Calculated properties

GGA-PBEsol run on Pt2CuAl5 (space group Pm), at the lattice parameters of Ni2CuAl5 finished: electronic DOS in a window of about ±0.2 eV centered on the Fermi energy = 0.285 states/eV per atom
HSE run on beta-ErH2 finished: theoretical VBM–CBM gap = 0.00 eV
B3PW91 run on ordered Mg0.5Cd0.5SnSb2 (space group I-4) finished: mean atomic volume = 35.0 A^3/atom
HSE run on Zn2Ga2O5 (space group R3m), (10-10) plane strained biaxially by +1.5% finished: theoretical VBM–CBM gap = 2.86 eV
revTPSS run on HfPdNi2Ge2 (space group P4mm), +3% (001) biaxial strain, out-of-plane dimension fixed finished: electronic DOS in a window of about ±0.2 eV centered on the Fermi energy = 1.007 states/eV per atom
r²SCAN run on SrCO3 (space group P21/m) finished: directionally averaged hole effective mass (harmonic mean) = 2.024 mₑ, maximum zone-centre phonon frequency ω_max of the modelled cell = 1471 cm⁻¹
r²SCAN run on Cs2SrMnBr6 (space group Fm-3m) (remark: without LO-TO splitting) finished: highest Γ-point phonon frequency = 175 cm⁻¹
r²SCAN run on Cu2InAuSn2 (space group P-4m2) finished: a-axis length = 4.393 Å, c lattice constant = 6.240 Å, density = 9.325 g/cm³, average nearest-neighbor distance = 2.691 Å